{"formula": "hexagonal NaNbO2", "sg": "P63/mmc", "xc": "an independent-particle absorption spectrum (r²SCAN+rVV10, shifted to HSE06's gap)", "birefringence at 589 nm": 1.236, "refractive index at 589 nm": 2.97, "calculated height of the onset of absorption above the band gap [eV]": 0.29}
{"formula": "monoclinic Bi2CdS4", "sg": "C2/m", "xc": "r²SCAN+D4", "density-of-states mass of the electrons [mₑ]": 0.57, "electrons' least distance to the next band, among the states near their edge [eV]": 0.12, "electron mass in the lightest direction [mₑ]": 0.19, "electron mass in the heaviest direction [mₑ]": 0.92, "electrons' distance to the next band at their edge [eV]": 0.33, "density-of-states mass of the holes [mₑ]": 2.68}